Simulation summary

compound  case  method  remark  thermochemical threshold energy at 0 K [eV]
gas-phase dissociative electron attachment e⁻ + InMe2(NHtBu) → InMe(NHtBu) + CH3⁻  -  PBE0-D3(BJ)//ωB97X-D3(BJ)  not checked against measurements  2.70
gas-phase dissociative electron attachment e⁻ + SeCl(NMe2) → SeCl⁻ + NMe2  -  r2SCAN-D4//ωB97X-D3(BJ)  not checked against measurements  -0.15
gas-phase ion-pair dissociation e⁻ + CF$_2$ClCF$_2$Cl → CF$_2$ClCFCl⁺ + F⁻ + e⁻  parent molecule: 1,2-dichlorotetrafluoroethane  PBE0-D3(BJ)//ωB97X-D3(BJ)  not checked against measurements  10.23
ionizing electron–MnI(CO) collision in the gas phase that yields the MnI cation, a neutral CO fragment and 2 free electrons  -  ωB97M-V//ωB97X-D3(BJ)  not checked against measurements  8.14
gas-phase dissociative electron attachment e⁻ + Sc(OMe) → Sc + OCH3⁻  -  ωB97M-V//ωB97X-D3(BJ)  not checked against measurements  2.89
the gas-phase dissociative ionization e⁻ + OsOCl → OsCl + O⁺ + 2 e⁻  -  PBE0-D3(BJ)//ωB97X-D3(BJ)  not checked against measurements  19.74
gas-phase dissociative ionization e⁻ + SiH3(CH2SiMe3) → SiH3⁺ + CH2SiMe3 + 2 e⁻  -  CCSD(T)//ωB97X-D3(BJ)  not checked against measurements  11.84
gas-phase electron-impact dissociative ionization e + NH$_2$ → NH⁺ + H + 2e  -  r2SCAN-D4//ωB97X-D3(BJ)  not checked against measurements; a ground state's spin is unsure  17.59
the gas-phase dissociative electron attachment e⁻ + SnMe3(SiMe3) → SnMe2(SiMe3)⁻ + CH3  -  ωB97M-V//ωB97X-D3(BJ)  not checked against measurements  1.26
gas-phase dissociative ionization e⁻ + SeCl(NMe2) → SeCl + NMe2⁺ + 2 e⁻  -  CCSD(T)//ωB97X-D3(BJ)  not checked against measurements; a ground state's spin is unsure; the ion is taken intact, though it has a lower isomer  11.34
the gas-phase dissociative ionization e⁻ + BH2(PH3) → BH(PH3)⁺ + H + 2 e⁻  -  ωB97M-V//ωB97X-D3(BJ)  not checked against measurements  11.22
ionizing electron–Ru(NH$_2$)$_2$ collision in the gas phase that yields the Ru(NH$_2$) cation, a neutral NH$_2$ fragment and 2 free electrons  -  r2SCAN-D4//ωB97X-D3(BJ)  not checked against measurements; a ground state's spin is unsure  10.46
gas-phase ion-pair formation e⁻ + GaH3(PMe3) → GaH3⁻ + PMe3⁺ + e⁻  -  PBE0-D3(BJ)//ωB97X-D3(BJ)  not checked against measurements  8.32
gas-phase dissociative ionization e⁻ + Ta(NtBu)(OH)3 → Ta(NtBu)(OH)2⁺ + OH + 2 e⁻  -  ωB97M-V//ωB97X-D3(BJ)  not checked against measurements  12.35
gas-phase dissociative ionization e⁻ + HfCpCl2 → HfCpCl + Cl⁺ + 2 e⁻  -  PBE0-D3(BJ)//ωB97X-D3(BJ)  not checked against measurements; a ground state's spin is unsure  18.22
reaction ZrF(OH)$_2$(g) + e⁻ → ZrF(OH)⁻(g) + OH(g)  -  ωB97M-V//ωB97X-D3(BJ)  not checked against measurements  4.88
gas-phase electron-impact dissociative ionization e + SeCl(NH$_2$) → Se(NH$_2$)⁺ + Cl + 2e  -  B2GP-PLYP-D3(BJ)//ωB97X-D3(BJ)  not checked against measurements  11.04
gas-phase ion-pair formation e⁻ + AlH2(NMe2) → AlH(NMe2)⁺ + H⁻ + e⁻  -  ωB97M-V//ωB97X-D3(BJ)  not checked against measurements  9.50
gas-phase ion-pair dissociation e⁻ + NbO$_2$F → NbOF⁺ + O⁻ + e⁻  -  CCSD(T)//ωB97X-D3(BJ)  not checked against measurements; some of this molecule's thresholds have a large triples correction  13.50
gas-phase dissociative electron attachment e⁻ + SiH2(NMe2) → SiH(NMe2) + H⁻  -  r2SCAN-D4//ωB97X-D3(BJ)  not checked against measurements  1.67
gas-phase ion-pair dissociation e⁻ + AsHBr → AsBr⁺ + H⁻ + e⁻  -  CCSD(T)//ωB97X-D3(BJ)  not checked against measurements  10.74
gas-phase dissociative ionization e⁻ + SbMe2(NHMe) → SbMe(NHMe) + CH3⁺ + 2 e⁻  -  PBE0-D3(BJ)//ωB97X-D3(BJ)  not checked against measurements  12.38
the gas-phase dissociative ionization e⁻ + BH2Br → BHBr + H⁺ + 2 e⁻  -  ωB97M-V//ωB97X-D3(BJ)  not checked against measurements  17.94
gas-phase dissociative electron attachment e⁻ + Ti(C5Me5)(OMe) → Ti(OMe)⁻ + C5Me5  -  B2GP-PLYP-D3(BJ)//ωB97X-D3(BJ)  not checked against measurements  3.86